First-principles data

hybrid DFT (HSE06) run on interstitial O near the interface of orthorhombic Hf0.5Zr0.5O2(100) on amorphous SiO2, 0.1 Å into the orthorhombic Hf0.5Zr0.5O2 from interface 1, bonded to 2 Hf + 1 Zr at charge +1, bonded to 1 Hf + 1 Si + 1 Zr at charge -2 (remark: one site in one model; shallow levels aren't counted; the defect moves or rebonds away from this site) finished: stable charge with the Fermi level at the VBM of orthorhombic Hf0.5Zr0.5O2 = 1 e, stable charge with the Fermi level at the CBM of orthorhombic Hf0.5Zr0.5O2 = -2 e
hybrid DFT (HSE06) run on an O vacancy with added NH near the interface of orthorhombic Hf0.5Zr0.5O2(100) on amorphous Al2O3, 0.0 Å into the amorphous Al2O3 from interface 1 (remark: one site in one model; shallow levels aren't counted; the passivant doesn't stay bonded at the defect; a more oxidized form may be more stable) finished: stable charge with the Fermi level at the VBM of orthorhombic Hf0.5Zr0.5O2 = 4 e, stable charge with the Fermi level at the CBM of orthorhombic Hf0.5Zr0.5O2 = 0.00 e